Relaxed structures from a DFT study of these cases:
- C on O's site with added H near the interface of amorphous HfO2 on amorphous InGaZn4O7
- C on O's site near the interface of amorphous HfO2 on amorphous InGaZn4O7

They can include metastable forms and reference structures, such as a clean host or a free molecule. Learned potentials proposed many of the starting structures, and made any amorphous part.

A periodic cell (CGa11HHf40In11O156Zn44, charge -1), relaxed in r2SCAN:
264
Lattice="11 0 0 0 11 0 0 0 26.5684" pbc="T T T"
O 4.382 8.607 0.138
O 10.943 7.101 0.547
O 2.948 6.463 0.665
In 1.463 2.5 0.845
O 6.774 8.955 0.9
O 9.716 9.483 0.858
Zn 7.347 7.097 1.114
Zn 0.155 10.769 1.055
O 6.184 5.537 1.311
Zn 5.917 1.778 1.408
O 1.283 4.463 1.48
Zn 2.866 8.354 1.465
O 1.867 9.954 1.471
O 5.176 10.968 1.506
In 7.992 10.495 1.579
O 10.864 1.557 2.018
Zn 4.439 6.008 1.964
Zn 3.333 0.053 2.136
Zn 10.176 7.92 2.172
O 7.811 1.429 2.31
O 2.636 1.852 2.464
Zn 5.544 9.133 2.506
O 5.412 3.229 2.551
O 8.914 4.118 2.657
Zn 6.936 4.354 2.692
Ga 9.309 2.354 2.77
O 8.436 7.252 2.769
O 4.25 7.789 2.868
Zn 1.492 5.17 3.221
O 3.475 5.406 3.6
O 0.139 6.516 3.623
O 7.064 9.944 3.559
Zn 1.003 1.844 3.71
In 3.76 3.203 3.727
O 10.288 9.182 3.879
O 4.026 10.579 3.976
In 9.061 5.711 4.105
Zn 5.824 0.249 4.356
O 1.748 3.522 4.434
O 9.989 1.881 4.5
O 2.222 8.361 4.546
Zn 8.238 8.717 4.476
O 7.112 4.878 4.607
Ga 3.638 7.031 4.61
Ga 0.436 7.964 4.736
Zn 10.183 10.944 4.702
O 5.061 2.061 5.012
O 1.306 0.299 5.071
Ga 2.781 10.035 5.147
Zn 6.402 3.36 5.481
O 8.308 7.199 5.653
O 5.096 7.38 5.677
O 10.081 4.96 5.825
Zn 1.074 4.69 5.917
Zn 9.598 3.071 6.099
Zn 6.563 6.139 6.099
O 8.91 10.384 6.054
O 2.42 6.103 6.214
O 6.062 10.844 6.345
O 0.125 7.945 6.538
Ga 1.217 1.358 6.626
O 7.812 2.423 6.704
Zn 5.418 8.985 6.709
Zn 4.724 1.286 6.751
O 3.378 9.509 6.842
Ga 7.729 0.508 6.928
O 0.49 3.002 6.906
O 5.399 4.508 6.861
In 9.507 6.583 7.307
Zn 10.229 9.579 7.323
O 2.892 1.131 7.366
Zn 3.732 5.264 7.421
Zn 2.002 7.65 7.538
O 0.112 0.312 7.667
O 7.682 5.523 7.942
O 6.407 8.33 8.306
O 5.297 2.024 8.447
In 6.64 3.656 8.423
Ga 2.734 10.472 8.425
O 7.799 0.284 8.729
Zn 0.629 3.868 8.732
O 10.773 5.619 8.665
O 9.421 8.42 8.698
O 2.635 4.124 8.804
O 3.54 6.894 8.769
O 1.496 9.135 8.751
Zn 3.378 2.374 9.21
Ga 0.284 0.915 9.415
Zn 4.69 8.346 9.376
In 6.846 6.452 9.613
O 4.239 10.229 9.563
Zn 5.699 0.677 9.776
O 2.093 0.797 9.81
O 10.628 2.542 9.764
In 7.718 9.372 9.751
O 5.447 4.882 9.994
In 10.972 8.967 10.228
Zn 8.345 1.362 10.371
O 7.448 3.125 10.411
In 3.401 5.514 10.357
O 10.168 10.876 10.399
Ga 10.421 5.91 10.457
O 6.053 7.976 10.816
O 8.508 6.121 10.878
O 0.68 7.2 10.895
O 4.301 1.92 10.953
O 6.949 10.968 11.078
H 0.741 4.239 11.279
Zn 5.646 3.37 11.383
O 8.943 8.834 11.459
In 3.361 10.908 11.496
Zn 8.734 4.199 11.562
C 10.78 4.516 11.742
Zn 10.692 2.53 11.852
O 2.739 4.356 11.886
O 1.63 9.783 11.93
O 3.72 6.876 12.089
Zn 2.051 7.904 12.139
Zn 9.38 10.555 12.23
O 9.051 1.488 12.324
Zn 2.83 2.517 12.389
Zn 8.34 7.339 12.515
Ga 5.187 7.928 12.522
O 4.748 9.719 12.597
Zn 6.409 10.779 12.929
O 1.051 1.75 12.996
O 5.232 3.952 13.21
Zn 0.288 5.578 13.276
O 3.748 0.947 13.424
O 6.567 7.037 13.402
O 8.247 4.106 13.53
Zn 3.496 5.074 13.541
Zn 1.058 10.836 13.659
O 6.562 1.578 13.821
O 1.355 7.162 13.791
Ga 8.274 2.279 13.853
Zn 6.563 5.094 13.914
O 9.552 6.668 13.948
O 10.207 9.981 13.882
O 7.163 9.585 14.299
O 2.963 3.2 14.405
Zn 10.732 8.174 14.395
Zn 4.083 10.261 14.598
Hf 4.827 2.246 14.679
O 4.513 8.222 14.755
O 10.901 4.264 14.882
O 2.172 9.746 14.904
Hf 1.139 2.69 14.976
O 9.293 1.531 15.202
Hf 9.241 5.258 15.432
O 3.114 5.755 15.374
Hf 2.576 7.715 15.411
Hf 8.737 10.342 15.372
Hf 6.495 7.853 15.523
O 7.222 5.896 15.621
O 0.969 0.893 15.675
O 4.763 0.668 16.013
O 5.094 3.745 16.066
O 8.466 8.347 16.123
O 0.645 7.905 16.193
O 8.146 3.757 16.254
O 7.528 0.448 16.57
O 10.257 9.989 16.605
O 1.857 3.304 16.83
Hf 1.311 10.288 16.886
O 5.332 6.542 17.028
O 5.873 9.078 17.036
Hf 3.384 4.64 17.068
Hf 8.717 2.062 17.232
O 9.766 6.037 17.207
O 2.888 8.771 17.196
Hf 6.558 4.709 17.393
Hf 10.086 8.047 17.48
Hf 5.827 0.051 17.671
O 1.95 0.685 18.129
O 10.221 3.505 18.09
Hf 4.438 7.905 18.2
O 10.136 1.016 18.298
O 2.936 6.204 18.3
O 7.224 2.847 18.351
Hf 0.901 2.299 18.507
O 4.846 4.259 18.508
O 0.3 9.406 18.661
O 7.631 5.797 18.781
O 8.728 8.657 18.93
O 7.468 0.263 19.029
O 4.705 9.865 18.975
O 5.066 1.475 19.216
Hf 9.517 5.088 19.213
O 2.272 3.771 19.273
O 0.295 6.869 19.365
Hf 9.344 10.597 19.576
O 5.609 7.405 19.838
Hf 4.157 3.211 20.088
Hf 1.832 5.658 20.082
Hf 7.179 1.966 20.325
Hf 7.632 7.669 20.295
O 8.613 3.624 20.407
Hf 1.044 8.74 20.378
O 0.604 1.974 20.52
O 2.753 7.559 20.603
O 2.373 10.287 20.574
Hf 4.328 10.95 20.564
O 10.916 4.662 20.745
O 8.963 1.109 20.855
O 8.965 6.398 20.943
O 5.868 3.394 21.117
O 10.856 10.322 21.066
O 3.309 1.647 21.198
O 3.568 5.004 21.195
O 8.323 9.502 21.299
O 6.135 0.5 21.442
Hf 9.998 2.723 21.573
Hf 4.665 7.353 21.672
Hf 1.56 0.693 21.84
O 4.689 9.42 21.898
O 10.933 7.973 22.079
O 6.688 7.959 22.163
O 1.391 5.933 22.314
Hf 10.205 5.879 22.472
O 7.83 2.508 22.681
O 5.723 5.861 22.655
Hf 6.574 10.015 22.717
Hf 9.858 9.848 22.852
O 10.819 1.14 22.951
O 1.724 3.254 22.964
Hf 6.525 4.047 22.973
O 1.638 9.705 23.019
Hf 2.948 4.677 23.144
O 10.286 3.922 23.209
O 8.26 5.468 23.436
O 3.547 7.264 23.369
Hf 1.517 7.698 23.474
O 4.609 3.465 23.632
O 8.261 10.867 23.57
O 2.335 0.985 23.791
O 8.812 8.249 23.789
Hf 7.088 7.052 24.099
O 5.709 0.575 24.239
Hf 0.53 2.455 24.487
O 10.94 6.699 24.48
O 6.037 8.868 24.506
Hf 7.744 1.496 24.655
O 10.767 9.65 24.734
Hf 4.047 1.868 24.849
Zn 9.127 4.129 24.904
O 2.446 5.66 24.868
O 7.17 3.568 24.977
Hf 1.827 10.415 25.012
O 9.531 2.082 25.111
O 5.578 6.098 25.262
O 2.128 8.393 25.296
Hf 3.894 7.151 25.481
O 2.387 2.898 25.59
Hf 9.833 8.078 25.644
O 10.974 4.091 25.746
O 3.65 0.011 25.766
O 8.177 6.969 25.909
O 0.801 0.866 26.05
Hf 5.552 10.17 26.062
O 7.276 0.383 26.322
Zn 5.897 4.385 26.274
O 5.098 2.587 26.369
Hf 1.083 5.626 26.413

A periodic cell (CGa11HHf40In11O156Zn44, charge -1), relaxed in r2SCAN:
264
Lattice="11 0 0 0 11 0 0 0 26.5684" pbc="T T T"
O 4.391 8.583 0.127
O 10.938 7.092 0.556
O 2.944 6.45 0.668
In 1.44 2.519 0.851
O 6.761 8.949 0.93
O 9.709 9.472 0.886
Zn 7.329 7.092 1.125
Zn 0.13 10.779 1.069
O 6.165 5.532 1.315
Zn 5.893 1.775 1.449
O 1.875 9.958 1.37
O 1.265 4.475 1.508
Zn 2.872 8.351 1.463
O 5.162 10.962 1.508
In 7.983 10.491 1.601
O 10.834 1.566 2.031
Zn 4.42 5.994 1.984
Zn 3.31 0.062 2.121
Zn 10.151 7.897 2.184
O 7.79 1.43 2.312
O 2.611 1.856 2.466
Zn 5.518 9.136 2.528
O 5.375 3.235 2.57
O 8.871 4.118 2.68
Zn 6.898 4.358 2.717
Ga 9.278 2.357 2.809
O 8.409 7.241 2.791
O 4.227 7.783 2.874
Zn 1.449 5.158 3.276
O 3.447 5.401 3.605
O 0.096 6.523 3.637
O 7.03 9.957 3.578
Zn 0.968 1.869 3.718
In 3.726 3.202 3.753
O 10.249 9.198 3.89
O 3.984 10.577 3.973
In 9.03 5.692 4.137
Zn 5.77 0.237 4.394
Zn 8.202 8.7 4.443
O 9.959 1.899 4.535
O 1.723 3.522 4.475
O 2.188 8.368 4.53
O 7.053 4.909 4.627
Ga 3.591 7.017 4.627
Ga 0.402 7.977 4.74
Zn 10.155 10.965 4.705
O 5.038 2.071 5.039
O 1.29 0.319 5.051
Ga 2.736 10.041 5.147
Zn 6.37 3.385 5.512
O 8.27 7.221 5.663
O 5.038 7.404 5.702
O 10.041 4.95 5.859
Zn 1.05 4.654 6.047
Zn 6.503 6.163 6.117
O 8.874 10.438 6.065
Zn 9.608 3.05 6.249
O 2.388 6.108 6.193
O 5.978 10.838 6.377
O 0.112 7.999 6.546
Ga 1.23 1.386 6.603
O 7.751 2.437 6.727
Zn 4.714 1.34 6.8
Zn 5.287 8.977 6.816
Ga 7.654 0.521 6.914
O 5.329 4.513 6.908
O 3.237 9.5 6.878
O 0.496 2.987 6.982
In 9.473 6.602 7.281
Zn 10.157 9.594 7.298
O 2.892 1.149 7.379
Zn 3.668 5.313 7.479
Zn 2.02 7.726 7.474
O 0.263 0.189 7.655
O 7.617 5.58 7.954
O 6.222 8.369 8.423
O 5.234 2.062 8.54
In 6.595 3.702 8.459
Ga 2.617 10.527 8.472
O 10.8 5.778 8.618
O 7.662 0.272 8.714
O 9.383 8.497 8.73
O 3.453 6.901 8.764
O 2.535 4.183 8.944
O 1.544 9.072 8.922
Zn 3.294 2.416 9.196
Ga 0.148 1.065 9.298
O 10.053 2.486 9.308
Zn 0.483 3.941 9.29
In 6.743 6.548 9.598
O 4.159 10.332 9.628
Zn 5.788 0.593 9.661
Zn 4.525 8.372 9.658
O 1.943 0.921 9.792
In 7.71 9.406 9.819
H 1.255 7.197 9.922
O 5.399 4.963 10.062
Zn 8.453 1.503 10.248
In 10.924 9.147 10.253
O 10.119 0.025 10.396
O 7.357 3.169 10.445
In 3.372 5.533 10.419
Ga 10.257 5.951 10.368
O 8.445 6.194 10.842
O 0.745 7.238 10.755
O 6.29 8.124 10.943
O 7.014 0.078 11.102
O 4.051 2.175 11.053
Zn 5.619 3.379 11.396
C 10.81 4.422 11.356
In 3.324 0.105 11.532
Zn 8.726 4.211 11.526
O 3.785 7.404 11.507
O 9.089 8.884 11.485
O 1.572 9.935 11.929
Zn 10.737 2.614 11.961
Zn 2.136 8.132 12.149
O 2.674 4.775 12.231
Zn 9.362 10.657 12.253
O 9.102 1.573 12.36
Zn 2.75 2.772 12.425
Zn 8.276 7.41 12.472
Ga 5.209 8.062 12.557
O 4.756 9.859 12.601
Zn 0.721 5.345 12.87
Zn 6.447 10.842 12.929
O 1.092 1.814 13.047
O 5.248 3.956 13.253
O 6.526 7.025 13.393
O 3.762 1.011 13.476
O 8.289 4.124 13.514
O 1.427 7.135 13.625
Zn 1.024 10.891 13.713
O 6.599 1.603 13.877
Ga 8.307 2.303 13.889
Zn 3.647 5.002 13.898
Zn 6.613 5.103 13.885
O 9.478 6.713 13.881
O 10.215 9.977 13.885
Zn 10.747 8.102 14.243
O 7.187 9.572 14.264
O 2.97 3.201 14.47
O 4.495 8.156 14.602
Zn 4.086 10.292 14.566
Hf 4.847 2.226 14.717
O 10.994 4.296 14.654
O 2.198 9.761 14.877
Hf 1.147 2.701 15.043
O 9.346 1.535 15.214
Hf 9.317 5.261 15.284
Hf 2.551 7.72 15.346
Hf 8.758 10.311 15.378
Hf 6.527 7.827 15.494
O 3.078 5.78 15.556
O 7.273 5.885 15.593
O 0.967 0.869 15.676
O 4.769 0.666 16.039
O 5.074 3.769 16.099
O 0.623 7.895 16.069
O 8.449 8.349 16.14
O 8.211 3.76 16.215
O 7.56 0.441 16.569
O 10.265 9.971 16.631
O 1.85 3.295 16.87
Hf 1.326 10.26 16.875
O 5.4 6.547 17.013
O 5.841 9.088 16.958
O 9.815 6.002 17.106
O 2.903 8.711 17.137
Hf 8.762 2.071 17.213
Hf 3.389 4.621 17.226
Hf 6.616 4.704 17.356
Hf 10.109 7.998 17.443
Hf 5.851 0.039 17.664
O 1.962 0.651 18.127
O 10.261 3.487 18.075
Hf 4.473 7.894 18.166
O 10.155 0.996 18.313
O 7.249 2.824 18.316
O 3.006 6.222 18.422
Hf 0.912 2.258 18.537
O 4.917 4.258 18.558
O 0.395 9.302 18.616
O 7.695 5.795 18.748
O 8.783 8.615 18.932
O 7.468 0.224 19.037
O 4.716 9.847 18.957
O 5.087 1.465 19.219
Hf 9.583 5.095 19.185
O 2.328 3.776 19.252
O 0.263 6.755 19.317
Hf 9.333 10.573 19.576
O 5.619 7.395 19.833
Hf 4.197 3.199 20.123
Hf 1.824 5.632 20.146
Hf 7.204 1.959 20.305
Hf 7.658 7.64 20.292
O 8.646 3.602 20.376
Hf 1.062 8.745 20.388
O 0.627 1.962 20.535
O 2.39 10.274 20.597
Hf 4.353 10.931 20.562
O 2.7 7.531 20.723
O 10.935 4.626 20.763
O 8.97 1.091 20.851
O 8.968 6.359 20.96
O 10.864 10.306 21.047
O 5.906 3.372 21.136
O 3.337 1.626 21.21
O 3.578 4.965 21.237
O 8.341 9.479 21.292
O 6.155 0.488 21.439
Hf 9.999 2.713 21.582
Hf 4.689 7.322 21.679
Hf 1.58 0.689 21.869
O 4.711 9.398 21.888
O 10.954 7.938 22.062
O 6.707 7.941 22.162
O 1.392 5.872 22.35
Hf 10.203 5.864 22.503
O 5.763 5.84 22.649
O 7.874 2.508 22.688
Hf 6.6 9.998 22.707
O 1.728 3.183 22.948
Hf 9.898 9.829 22.861
O 10.826 1.111 22.956
Hf 6.547 4.025 22.999
O 1.588 9.695 23.037
O 10.303 3.903 23.225
Hf 2.94 4.614 23.175
O 3.584 7.247 23.385
O 8.281 5.445 23.475
Hf 1.554 7.671 23.452
O 4.624 3.439 23.643
O 8.286 10.847 23.56
O 2.344 0.946 23.819
O 8.848 8.218 23.776
Hf 7.105 7.045 24.103
O 5.73 0.567 24.241
Hf 0.534 2.423 24.499
O 10.963 6.696 24.484
O 6.075 8.864 24.505
Hf 7.759 1.462 24.663
O 10.75 9.67 24.775
Hf 4.061 1.842 24.87
Zn 9.14 4.096 24.923
O 2.455 5.632 24.877
O 7.18 3.534 24.995
O 9.544 2.059 25.125
Hf 1.826 10.388 25.058
O 5.595 6.075 25.256
O 2.131 8.361 25.285
Hf 3.904 7.117 25.489
O 2.397 2.888 25.587
Hf 9.845 8.073 25.652
O 10.992 4.069 25.762
O 3.668 10.988 25.769
O 8.174 6.992 25.923
O 0.806 0.869 26.069
Hf 5.566 10.149 26.069
O 7.3 0.344 26.319
Zn 5.905 4.365 26.287
O 5.104 2.569 26.388
Hf 1.088 5.624 26.427

A periodic cell (CGa11HHf40In11O156Zn44, net moment 1 μB), relaxed in r2SCAN:
264
Lattice="11 0 0 0 11 0 0 0 26.5684" pbc="T T T"
O 4.397 8.604 0.13
O 10.952 7.11 0.556
O 2.956 6.465 0.658
In 1.464 2.518 0.844
O 6.775 8.963 0.914
O 9.716 9.49 0.876
Zn 0.147 10.785 1.05
Zn 7.339 7.103 1.114
O 6.175 5.543 1.319
Zn 5.899 1.792 1.434
Zn 2.864 8.362 1.437
O 1.87 9.966 1.432
O 1.287 4.479 1.48
O 5.174 10.975 1.516
In 7.989 10.507 1.587
O 10.85 1.573 2.021
Zn 4.424 6.007 1.97
Zn 3.324 0.061 2.131
Zn 10.164 7.922 2.178
O 7.794 1.442 2.308
O 2.619 1.858 2.472
Zn 5.536 9.143 2.503
O 5.387 3.241 2.581
O 8.889 4.126 2.681
Zn 6.914 4.362 2.707
Ga 9.293 2.362 2.773
O 8.42 7.26 2.784
O 4.237 7.801 2.865
Zn 1.464 5.179 3.225
O 3.447 5.424 3.616
O 0.111 6.515 3.648
O 7.043 9.96 3.575
Zn 0.981 1.846 3.71
In 3.725 3.214 3.741
O 10.265 9.183 3.897
O 3.989 10.583 3.985
In 9.033 5.716 4.121
Zn 5.783 0.247 4.37
O 1.711 3.528 4.445
O 9.955 1.882 4.511
Zn 8.209 8.705 4.458
O 7.077 4.887 4.631
Ga 3.628 7.057 4.592
O 2.198 8.36 4.573
Zn 10.148 10.946 4.708
Ga 0.409 7.966 4.757
O 5.019 2.067 5.034
O 1.275 0.307 5.083
Ga 2.748 10.043 5.16
Zn 6.351 3.371 5.485
O 8.263 7.207 5.667
O 5.051 7.388 5.704
Zn 1.037 4.697 5.925
O 10.038 4.963 5.853
Zn 9.551 3.073 6.096
Zn 6.517 6.147 6.109
O 8.889 10.393 6.08
O 2.366 6.093 6.28
O 6.01 10.856 6.367
Ga 1.18 1.362 6.634
O 0.087 7.952 6.559
O 7.761 2.426 6.726
Zn 5.367 8.994 6.738
Zn 4.676 1.307 6.772
Ga 7.691 0.508 6.918
O 0.448 3.003 6.924
O 5.335 4.504 6.896
O 3.328 9.534 6.87
In 9.458 6.593 7.311
Zn 10.194 9.575 7.348
O 2.85 1.161 7.395
Zn 3.691 5.298 7.494
Zn 1.966 7.646 7.562
O 0.096 0.303 7.69
O 7.626 5.53 7.97
O 6.349 8.341 8.333
In 6.588 3.653 8.426
O 5.228 2.024 8.511
Ga 2.682 10.486 8.452
O 7.712 0.265 8.727
Zn 0.548 3.88 8.72
O 10.719 5.644 8.689
O 9.411 8.411 8.742
O 3.499 6.903 8.84
O 1.479 9.115 8.804
O 2.545 4.159 8.931
Zn 3.31 2.386 9.215
Ga 0.228 0.936 9.425
Zn 4.642 8.367 9.441
Zn 5.769 0.552 9.619
In 6.752 6.453 9.621
O 4.203 10.269 9.591
O 2.03 0.81 9.821
O 10.492 2.547 9.752
In 7.711 9.341 9.784
O 5.357 4.89 10.038
In 10.981 8.996 10.29
Zn 8.325 1.356 10.379
O 7.391 3.114 10.413
Ga 10.325 5.997 10.445
O 10.116 10.894 10.415
In 3.312 5.531 10.459
O 6.077 8.013 10.842
O 8.453 6.103 10.883
O 4.071 2.123 11.05
O 0.596 7.195 11.036
H 0.639 4.147 11.05
O 6.926 10.986 11.079
Zn 5.604 3.354 11.377
In 3.352 0.01 11.527
C 10.703 4.417 11.548
O 8.949 8.831 11.479
Zn 8.599 4.207 11.57
Zn 10.635 2.466 11.902
O 1.623 9.825 11.92
O 2.365 4.634 12.14
O 3.742 6.944 12.053
Zn 2.098 7.984 12.165
Zn 9.358 10.55 12.268
O 9.006 1.482 12.354
Zn 2.738 2.675 12.413
Zn 8.336 7.352 12.536
Ga 5.2 7.97 12.561
O 4.742 9.759 12.587
Zn 6.407 10.802 12.938
O 1.042 1.763 12.988
Zn 0.563 5.495 13.134
O 5.17 4.009 13.186
O 6.58 7.037 13.403
O 3.737 0.947 13.466
O 8.228 4.093 13.506
Zn 3.529 5.102 13.675
Zn 1.07 10.835 13.687
O 6.54 1.617 13.817
O 9.628 6.613 13.837
O 1.428 7.145 13.778
Ga 8.261 2.275 13.908
Zn 6.542 5.092 13.915
O 10.234 9.949 13.887
O 7.196 9.596 14.277
O 2.949 3.196 14.405
Zn 10.765 8.115 14.355
Zn 4.1 10.265 14.592
Hf 4.807 2.234 14.699
O 10.957 4.272 14.654
O 4.547 8.205 14.716
O 2.208 9.729 14.895
Hf 1.138 2.67 14.997
O 9.353 1.531 15.197
Hf 9.286 5.24 15.347
Hf 2.611 7.72 15.426
Hf 8.775 10.317 15.38
O 3.117 5.756 15.464
Hf 6.534 7.842 15.521
O 0.99 0.846 15.637
O 7.28 5.882 15.584
O 4.771 0.681 16.033
O 5.09 3.761 16.063
O 8.507 8.319 16.088
O 8.196 3.731 16.201
O 0.672 7.926 16.168
O 7.552 0.459 16.534
O 10.267 9.979 16.644
O 1.84 3.298 16.816
Hf 1.333 10.267 16.884
O 5.411 6.569 17.011
O 5.908 9.099 17.009
Hf 3.388 4.624 17.149
O 9.825 6.006 17.113
Hf 8.745 2.054 17.238
O 2.931 8.77 17.194
Hf 6.607 4.707 17.369
Hf 10.129 8.008 17.482
Hf 5.863 0.066 17.665
O 1.97 0.681 18.109
O 10.254 3.501 18.064
Hf 4.5 7.917 18.191
O 10.177 1.015 18.299
O 7.258 2.869 18.331
O 2.995 6.23 18.337
Hf 0.92 2.287 18.517
O 4.903 4.274 18.516
O 7.698 5.801 18.731
O 0.362 9.363 18.659
O 8.761 8.655 18.913
O 7.519 0.298 18.997
O 4.754 9.871 18.973
O 5.104 1.486 19.211
O 2.329 3.797 19.213
Hf 9.577 5.098 19.186
O 0.27 6.802 19.295
Hf 9.37 10.593 19.573
O 5.642 7.404 19.839
Hf 4.199 3.223 20.096
Hf 1.842 5.662 20.094
Hf 7.219 1.984 20.323
Hf 7.67 7.678 20.298
O 8.658 3.627 20.387
Hf 1.086 8.774 20.399
O 0.643 1.987 20.521
O 2.746 7.553 20.645
O 2.407 10.304 20.586
Hf 4.367 10.963 20.561
O 10.953 4.656 20.744
O 8.994 1.113 20.849
O 8.982 6.388 20.941
O 5.906 3.408 21.115
O 10.886 10.338 21.061
O 3.346 1.661 21.194
O 3.572 4.98 21.204
O 8.359 9.504 21.284
O 6.176 0.505 21.429
Hf 10.025 2.732 21.573
Hf 4.695 7.362 21.678
Hf 1.593 0.716 21.857
O 4.718 9.43 21.892
O 10.96 7.968 22.064
O 6.717 7.971 22.164
O 1.405 5.917 22.324
Hf 10.217 5.884 22.479
O 5.751 5.871 22.648
O 7.857 2.522 22.673
Hf 6.602 10.024 22.717
O 1.729 3.216 22.943
Hf 9.899 9.858 22.859
O 10.841 1.138 22.954
Hf 6.545 4.054 22.982
O 1.624 9.708 23.022
Hf 2.944 4.647 23.147
O 10.305 3.929 23.212
O 8.281 5.473 23.45
O 3.578 7.283 23.373
Hf 1.546 7.692 23.467
O 4.625 3.466 23.632
O 8.29 10.875 23.559
O 2.368 0.973 23.8
O 8.845 8.253 23.784
Hf 7.114 7.065 24.101
O 5.73 0.582 24.232
Hf 0.538 2.453 24.495
O 10.961 6.709 24.484
O 6.065 8.88 24.506
Hf 7.761 1.494 24.655
O 10.774 9.676 24.757
Hf 4.067 1.87 24.859
Zn 9.141 4.13 24.907
O 2.459 5.665 24.857
O 7.184 3.564 24.98
Hf 1.842 10.414 25.028
O 9.546 2.084 25.115
O 5.603 6.099 25.258
O 2.141 8.391 25.294
Hf 3.915 7.145 25.476
O 2.4 2.909 25.58
Hf 9.85 8.091 25.65
O 10.989 4.095 25.748
O 3.67 0.015 25.774
O 8.188 6.995 25.917
O 0.817 0.881 26.056
Hf 5.567 10.172 26.063
O 7.295 0.374 26.314
Zn 5.912 4.39 26.275
O 5.111 2.594 26.383
Hf 1.093 5.641 26.406
